First-principles data

Al2C3Zr5 in R-3m, under biaxial strain of +1.6% in the (11-20) plane, other dimensions fixed by r²SCAN+D3(BJ) -> density of states N(E) averaged over approximately E_F ± 0.2 eV 0.270 states/eV per atom
PdCuSn8 in C222 by DFT-PBE -> density of states N(E) averaged over approximately E_F ± 0.2 eV 0.424 states/eV per atom
CoGePtSi in Pm, +3% (100) biaxial strain by DFT-PBEsol -> density of states N(E) averaged over approximately E_F ± 0.2 eV 0.198 states/eV per atom, strain energy 19.53 meV atom⁻¹, mean in-plane stress σ_∥ (positive = tensile) 7.644 GPa
ZrN in P63/mmc by DFT-PBE -> density of states N(E) averaged over approximately E_F ± 0.2 eV 0.275 states/eV per atom
C15 TaV2 in Fd-3m by DFT-PBE -> density of states N(E) averaged over approximately E_F ± 0.2 eV 1.349 states/eV per atom
Pb3Si5 in C222 by MS2 -> density of states N(E) averaged over approximately E_F ± 0.2 eV 0.447 states/eV per atom
HNNi2 in P-4m2, at a pressure of 8 GPa by BLYP (remark: doubtful) -> density of states N(E) averaged over approximately E_F ± 0.2 eV 0.251 states/eV per atom
AlPb2Pd3 in R-3m by DFT-PBE -> density of states N(E) averaged over approximately E_F ± 0.2 eV 0.539 states/eV per atom
AgGa in Pm-3m, cell parameters taken from IrGa by DFT-PBEsol -> density of states N(E) averaged over approximately E_F ± 0.2 eV 0.326 states/eV per atom, mean Fermi speed 10.02 10⁵ m/s
D022 Al3Ta in I4/mmm, at a pressure of 16 GPa by vdW-DF-C09 -> density of states N(E) averaged over approximately E_F ± 0.2 eV 0.127 states/eV per atom
WHfSTe3 in P3m1 by rVV10 -> density of states N(E) averaged over approximately E_F ± 0.2 eV 0.368 states/eV per atom
HfZr in Cmmm, at a pressure of 4.5 GPa by DFT-PBE -> density of states N(E) averaged over approximately E_F ± 0.2 eV 1.551 states/eV per atom, mean Fermi speed 3.681 10⁵ m/s